Calculated properties

* aluminium(111) surface, 14.0 Å thick film: r²SCAN density of states within about 0.2 eV of the Fermi level 0.424 states/eV per atom
* Cd2SSe (space group P-4m2), phosphorus-on-sulfur substitution (PS), +3% (001) epitaxial strain, dopant fraction 1/8: PBEsol (remark: doubtful) substitution energy 2.18 eV
* Ba2TiVS6 (space group P-3m1): SevenNet-0 (machine-learned potential) (remark: doubtful: the cell and its end members may not have kept one structure) energy of mixing from BaTiS3 and BaVS3 in the P63/mmc structure -4.290 meV/atom
* AlGaO3 (space group R3c): PBEsol energy of formation -2.51 eV per atom
* N-melilite (Y2Si3N4O3): WC volume 11.7 Å³ per atom
* rock-salt PbTe (space group Fm-3m), (110) surface, 13.6 Å film: revPBE ionization potential 4.66 eV [measured: PbTe (Fm-3m): ionisation energy 5 eV (sum of gap and electron affinity)]
* MgCd2ZnS4(11-20) surface (space group P3m1), 6.0 Å thick film: PET-OMAD-S (machine-learned potential) surface energy 0.44 J/m²
* AgIn (space group C2/m), (100) surface, 9.6 Å film: WC (remark: doubtful) density of states within about 0.2 eV of the Fermi level 0.374 states/eV per atom
* NbWO4, film, in (100) orientation,, thickness ≈ 10 Å, indexed as {110} in the underlying tetragonal cell, S substituted for the outermost O: PBEsol computed band gap 0.00 eV
* Zr4Al2CN (space group P-3m1), titanium-on-zirconium substitution (TiZr) (next to 3 N), 1 out of 16: PBEsol lattice constant a 3.250 Å, lattice constant c 14.30 Å, mean distance from the doped site to its 3 nearest neighbours 2.127 Å, change in volume per atom -1.182 %
* Mn2PAsS6, neutral manganese vacancy defect (VMn) in a sheet, supercell of 30 atoms: PBE height between the outermost atoms 3.140 Å, mean outward shift of the defect site's first shell of neighbours 0.247 Å, largest shift of a host atom 0.345 Å
* ZrMoS4 (space group P-6m2), neutral sulfur vacancy defect (VS) (next to 3 Mo), supercell of 54 atoms: r²SCAN density of states within about 0.4 eV of the Fermi level 0.223 states/eV per atom